DFT results

crystal  symmetry  case  functional  remark  result
ordered In0.5Ga0.5Se0.875Te0.125  P1  neutral Ga-site vacancy (V_Ga) (site 2 of 4), 32-atom cell  rVV10  doubtful: the moment doesn't fit the electron count, so bands are partly filled on this k-mesh  total spin magnetic moment of the cell 0.519 μ_B; maximum site-projected spin moment 0.066 μ_B
VTi6ZrN4  Amm2  -  TASK  -  density of states within about 0.4 eV of the Fermi energy 0.466 states/eV per atom